* interstitial H in a non-crystalline In-Ga-Zn mixed oxide (In:Ga:Zn = 2:1:1 by moles of metal), site mean, E_F set to the CBM, μ = ½E(H2): r²SCAN (remark: a learned potential made the glass; not checked against measurements) energy of formation for charge state +1 -0.97 eV, formation energy E_form at net charge -1, using only hydride-type structures at net charge -1 1.38 eV